Simulation summary

Antisite S on the Zn sublattice in hexagonal ZnS was studied in DFT-HSE06, where its transition level above valence band (+2/+1) equals 0.35 eV, its transition level below conduction band (+2/+1) equals 3.09 eV, its transition level above valence band (+1/0) equals 0.53 eV, its transition level below conduction band (+1/0) equals 2.91 eV, its transition level above valence band (0/-1) equals 2.00 eV and its transition level below conduction band (0/-1) equals 1.44 eV.

A N monovacancy in SrMg₃TiN₄ (I4₁/a) (on the 16f position with (x, y, z) = (0.08, 0.08, 0.69)) was studied in DD-RSH-CAM, where its transition level above valence band (0/-1) equals 3.43 eV and its transition level below conduction band (0/-1) equals 0.64 eV.

Zr-site Si neighboring Zr-site Ti in monoclinic ZrO₂ was studied in DFT-HSE06, where its transition level above valence band (+1/0) equals 0.81 eV, its transition level below conduction band (+1/0) equals 4.40 eV, its transition level above valence band (0/-1) equals 3.63 eV and its transition level below conduction band (0/-1) equals 1.58 eV.

Ca-site La in C₁₂H₁₆CaK₂N₁₂O₁₆ (C2/m) was studied in r2SCAN+rVV10 with HSE06 band edges (remark: further charges may be stable), where its transition level above valence band (+1/0) equals 4.62 eV and its transition level below conduction band (+1/0) equals 1.59 eV.

Si on As's site in CaAs2O6 (P-31m) was studied in DFT-HSE06 (remark: further charges may be stable), where its transition level above valence band (0/-1) equals 1.28 eV and its transition level below conduction band (0/-1) equals 4.43 eV.

Within r2SCAN+rVV10 with HSE06 band edges, Mg-site Al in Sr₂MgBiSb (Cmc2₁) is found to have a transition level above valence band (+1/0) of 1.16 eV and a transition level below conduction band (+1/0) of 0.02 eV.

Within DFT-HSE06, Te-site I in hexagonal CdTe is found to have a transition level above valence band (+1/0) of 1.60 eV and a transition level below conduction band (+1/0) of 0.01 eV. Experimentally, CdTe (F-43m) has a defect level below the conduction band of 14 meV (for I, donor, Te site, photoluminescence).

N on O's site in Sr2LaGaO5 (Fmmm) (site 16m at 0 0.15 0.15) was studied in r2SCAN with HSE06 band edges, where its transition level above valence band (+3/+2) equals 0.60 eV and its transition level below conduction band (+3/+2) equals 4.39 eV.

Within r2SCAN with HSE06 band edges, antisite Al on the Zn sublattice in CuZn₂AlS₄ (I4̄2m) is found to have a transition level above valence band (+1/-1) of 2.91 eV and a transition level below conduction band (+1/-1) of 0.17 eV.

A S self-interstitial in AgCu₂PS₄ (I4̄2m) was studied in r2SCAN with HSE06 band edges (remark: further charges may be stable), where its transition level above valence band (0/-2) equals 2.08 eV and its transition level below conduction band (0/-2) equals 0.46 eV.

Within r2SCAN with HSE06 band edges, interstitial H in Ga8SbAs7 (F-43m) is found to have a transition level above valence band (+1/-1) of 0.65 eV and a transition level below conduction band (+1/-1) of 0.27 eV.

Within r2SCAN with HSE06 band edges, a P monovacancy in CoPSe (Pbca) is found to have a transition level above valence band (-1/-2) of 0.81 eV and a transition level below conduction band (-1/-2) of 0.65 eV.

Within DFT-HSE06, S vacancy in Zn2SeS (P3m1) is found to have a transition level above valence band (+2/0) of 1.31 eV and a transition level below conduction band (+2/0) of 1.35 eV.

Sr-site Li in SrCaSn (Pnma) was studied in DFT-HSE06, where its transition level above valence band (0/-1) equals 0.01 eV and its transition level below conduction band (0/-1) equals 0.66 eV.

Within r2SCAN with HSE06 band edges, Cr on Cu's site in Cu3POSe3 (Cm) (site 4b at 0.17 0.28 0.59) is found to have a transition level above valence band (+1/0) of 0.61 eV and a transition level below conduction band (+1/0) of 0.66 eV.

Y-site Zr in Y₂ScN₃ (P3̄m1) was studied in DD-RSH-CAM (remark: further charges may be stable), where its transition level above valence band (+1/0) equals 0.99 eV and its transition level below conduction band (+1/0) equals 0.00 eV.

Within DFT-HSE06, N on O's site next to W on In's site in InGaZnO4 (P2/m) (an ordered alloy) is found to have a transition level above valence band (+2/+1) of 2.45 eV and a transition level below conduction band (+2/+1) of 0.53 eV.

Within DFT-HSE06, interstitial Ca in CaSnO3 (Pnma) (remark: further charges may be stable) is found to have a transition level above valence band (+2/+1) of 4.10 eV, a transition level below conduction band (+2/+1) of 0.09 eV, a transition level above valence band (+1/0) of 4.16 eV and a transition level below conduction band (+1/0) of 0.02 eV.

O-site N in BeSeO₃·H₂O (P2₁2₁2₁) (position 4a, x/a = 0.09, y/b = 0.09, z/c = 0.08) was studied in DFT-HSE06, where its transition level above valence band (+1/0) equals 0.25 eV, its transition level below conduction band (+1/0) equals 6.33 eV, its transition level above valence band (0/-1) equals 2.32 eV and its transition level below conduction band (0/-1) equals 4.26 eV.

Ca-site Na neighboring interstitial H in cubic CaF₂ was studied in PBE0, where its transition level above valence band (+1/0) equals 1.15 eV and its transition level above valence band (0/-2) equals 7.14 eV.

A Si self-interstitial in Ga₂SiS (I4̄2d) was studied in r2SCAN with HSE06 band edges, where its transition level above valence band (+2/+1) equals 0.59 eV, its transition level below conduction band (+2/+1) equals 1.53 eV, its transition level above valence band (+1/0) equals 0.99 eV, its transition level below conduction band (+1/0) equals 1.12 eV, its transition level above valence band (0/-1) equals 1.39 eV and its transition level below conduction band (0/-1) equals 0.73 eV.

Sn-site Sb in ordered ZnSnAs₀.₅P₁.₅ (C2) was studied in DD-RSH-CAM, where its transition level above valence band (+1/0) equals 1.38 eV and its transition level below conduction band (+1/0) equals 0.08 eV.

Within DFT-HSE06, Al-site Ti in monoclinic SrAl₂O₄ (position 2a, x/a = 0.27, y/b = 0.65, z/c = 0.2) is found to have a transition level above valence band (+1/0) of 4.72 eV and a transition level below conduction band (+1/0) of 1.23 eV.

Within r2SCAN with HSE06 band edges, Cd-site vanadium in Cd₄OS₃ (Pmn2₁) (position 2a, x/a = 0, y/b = 0.82, z/c = 0.45) (remark: further charges may be stable) is found to have a transition level above valence band (+3/+2) of 0.30 eV, a transition level below conduction band (+3/+2) of 1.46 eV, a transition level above valence band (+2/+1) of 0.72 eV and a transition level below conduction band (+2/+1) of 1.05 eV.

Y-site Hf neighboring Y-site Hf in cubic Y₂O₃ (Ia3̄) was studied in DFT-HSE06 (remark: at or just beyond a band edge in HSE06), where its transition level above valence band (-1/-2) equals 5.80 eV and its transition level below conduction band (-1/-2) equals -0.14 eV.

Within DD-RSH-CAM, S-site N in CuAlTeS (Cc) (remark: further charges may be stable) is found to have a transition level above valence band (0/-1) of 0.92 eV and a transition level below conduction band (0/-1) of 2.06 eV.

An O monovacancy neighboring an O monovacancy in ordered Hf₀.₅Zr₀.₅O₂ (Pc) (compositionally ordered alloy) was studied in DFT-HSE06, where its transition level above valence band (+4/+2) equals 3.67 eV, its transition level below conduction band (+4/+2) equals 1.91 eV, its transition level above valence band (+2/+1) equals 3.82 eV, its transition level below conduction band (+2/+1) equals 1.76 eV, its transition level above valence band (+1/0) equals 3.90 eV and its transition level below conduction band (+1/0) equals 1.68 eV.

Within DD-RSH-CAM, interstitial H in Zr₅Ti₇O₂₄ (Pc) is found to have a transition level above valence band (+1/0) of 4.32 eV and a transition level below conduction band (+1/0) of 1.46 eV.

Within DFT-HSE06, an Al monovacancy in InAlTe₃ (Cc) is found to have a transition level above valence band (+1/0) of 0.26 eV, a transition level below conduction band (+1/0) of 1.34 eV, a transition level above valence band (0/-1) of 0.42 eV, a transition level below conduction band (0/-1) of 1.19 eV, a transition level above valence band (-1/-2) of 1.21 eV and a transition level below conduction band (-1/-2) of 0.39 eV.

Within r2SCAN with HSE06 band edges, an O monovacancy in La₂SiO₅ (C2/c) (on the 8f position with (x, y, z) = (0.02, 0.09, 0.89)) (remark: further charges may be stable) is found to have a transition level above valence band (+2/+1) of 3.84 eV, a transition level below conduction band (+2/+1) of 2.44 eV, a transition level above valence band (+1/0) of 4.88 eV, a transition level below conduction band (+1/0) of 1.40 eV, a transition level above valence band (0/-1) of 5.83 eV and a transition level below conduction band (0/-1) of 0.45 eV.

Within DFT-HSE06, an O monovacancy in Ca₂LaNbO₆ (Pc) (position 2a, x/a = 0.39, y/b = 0.43, z/c = 0.19) (remark: further charges may be stable) is found to have a transition level above valence band (+2/+1) of 3.63 eV, a transition level below conduction band (+2/+1) of 1.47 eV, a transition level above valence band (+1/0) of 4.28 eV and a transition level below conduction band (+1/0) of 0.82 eV.

Within DFT-HSE06, N on Al's site in ScAl7N8 (Cm) (site 2a at 0.51 0 0.01) is found to have a transition level above valence band (-3/-4) of 4.98 eV and a transition level below conduction band (-3/-4) of 0.40 eV.